{"formula": "reaction MoH2Cp2* → MoH2(cyclo[CCHCHCHCH])(Cp)* + H* on Mo(321) precovered with 1.8 (Cp) per nm²", "case": "periodic surface cell of 1.67 square nanometres", "xc": "optB88-vdW//rev-vdW-DF2", "remark": "the same calculation in rev-vdW-DF2 missed its lab check on clean surfaces' barriers; any barrier to entering the layer is left out", "apparent activation energy relative to the gas-phase reactant [eV]": -2.42}
{"formula": "the reaction Ni(PF3)4* → Ni(PF3)3* + PF3* on Ni/Si-terminated NiSi(111) precovered with 3.9 I per nm²", "case": "1.54 nm² cell", "xc": "RPBE//rev-vdW-DF2", "apparent activation energy relative to the gas-phase reactant [eV]": 1.45}
{"formula": "reaction Ru(Me-amd)2(CO)2* → Ru(CH3NC(CH3)NCH2)(Me-amd)(CO)2* + H* on Ru(10-15) precovered with 5.9 CH3 per nm²", "case": "1.69 nm² cell, Me-amd: N,N'-dimethylacetamidinate", "xc": "RPBE//rev-vdW-DF2", "remark": "the layer rearranges into a higher form than its reference, and a lower one may exist; the search may have missed a lower arrangement of the layer", "apparent activation energy relative to the gas-phase reactant [eV]": 4.34, "ΔEa,app (covered − clean), with gas-phase reference states [eV]": 5.30}
{"formula": "reaction Rh(EtCp)(cod)* → Rh(cyclo[CCH2CH2CHCHCH2CH2CH])(EtCp)* + H* on Rh(211) precovered with 7.9 O per nm²", "case": "1.78 nm² cell, cod: 1,5-cyclooctadiene", "xc": "RPBE//rev-vdW-DF2", "remark": "the layer rearranges into a higher form than its reference, and a lower one may exist", "apparent activation energy relative to the gas-phase reactant [eV]": 2.40}
{"formula": "the reaction Ti(C6H6)2* → Ti(cyclo[CCHCHCHCHCH])(C6H6)* + H* on Si-terminated C54-TiSi2(111) precovered with 13.2 H per nm²", "case": "1.82 nm² cell", "xc": "RPBE//rev-vdW-DF2", "remark": "the layer has a lower arrangement that the search missed; the surface itself rearranges; counts from the reactant's rearranged layer; the search may have missed a lower arrangement of the layer; may include a further rebuilding of the surface; any barrier to entering the layer is left out", "apparent activation energy relative to the gas-phase reactant [eV]": 1.60}
{"formula": "the reaction Al(CH3CH(CH2)CH3)3* → Al(CH3CH(CH2)CH3)2* + CH3CH(CH2)CH3* on Al/Ni-terminated NiAl(110) precovered with 1.2 iPr-dad per nm²", "case": "1.64 nm² cell, iPr-dad: 1,4-diisopropyl-1,4-diazabutadiene", "xc": "rev-vdW-DF2", "remark": "this method missed its lab check on clean surfaces' barriers; any barrier to entering the layer is left out", "apparent activation energy relative to the gas-phase reactant [eV]": -0.60}
{"formula": "reaction Ir(cod)(Cp)* → Ir(cyclo[CCH2CH2CHCHCH2CH2CH])(Cp)* + H* on Ir(211) precovered with 7.7 NH per nm²", "case": "1.82 nm² cell, cod: 1,5-cyclooctadiene", "xc": "RPBE//rev-vdW-DF2", "remark": "any barrier to entering the layer is left out; the top lies below the separated reactants or products", "apparent activation energy relative to the gas-phase reactant [eV]": 2.09}
{"formula": "the reaction SiH3N(CH3)2* → SiH2N(CH3)2* + H* on Si-terminated IrSi(011) (axes b < a < c) precovered with 5.1 F per nm²", "case": "1.57 nm² cell", "xc": "r2SCAN+rVV10//rev-vdW-DF2", "remark": "the same calculation in rev-vdW-DF2 missed its lab check on clean surfaces' barriers; any barrier to entering the layer is left out; only an estimate, as no saddle converged", "apparent activation energy relative to the gas-phase reactant [eV]": -1.15}